Simulation summary

crystal  space group  case  method  remark  result
SbTh  Pm-3m  (110) slab, film thickness 13.5 Å  DFT-PBEsol  -  E_surf 0.9 J m-2
LiZn2GaO4  I-42m  neutral Zn vacancy, 32-atom cell, from the pure elements  DFT-PBEsol  -  E_form 6.0 eV
Co3CuPt2Ti2  Pm  -  DFT-PBEsol  -  average DOS within approximately ±0.4 eV of the Fermi level 0.920 states/eV per atom; spin polarization near the Fermi level -32.90 %; largest local spin magnetic moment μ_spin 0.998 Bohr magnetons; ΔH_mix relative to TiPtCu2 (P21/m) and TiPtCo2 (P21/m) 12.24 meV/atom
CaMg5Sc4  P4/mmm  neutral Ca-on-Mg antisite (site 3 of 3), 40-atom cell, from the pure elements  hybrid DFT (HSE06)  doubtful: it includes the strain energy of another functional's geometry  E_form 1.2 eV